{"compound": "tetragonal B25Mg2", "space_group": "P-4n2, #118", "method": "DFT-r2SCAN", "mean Bader effective charge QB of Mg [e]": 1.68, "mean Bader effective charge QB of B [e]": -0.13}